Computed values

GGA-PBEsol predicts that antipolar orthorhombic (Pbca) ZrO2 with In on 6.25% of the cation sites and Ta on 6.25% of the cation sites (stress-free, one quasi-random Zr28In2Ta2O64 cell) (remark: not checked against measurements) has an energy relative to the polar Pca21 phase of -9.8 meV per formula unit.
r²SCAN+rVV10 predicts that monoclinic (P21/c) Hf0.5Zr0.5O2 with Ga on 6.25% of the cation sites and Ta on 6.25% of the cation sites (stress-free, one quasi-random Hf14Zr14Ga2Ta2O64 cell) (remark: not checked against measurements) has an energy relative to the polar Pca21 phase of -35.7 meV per formula unit.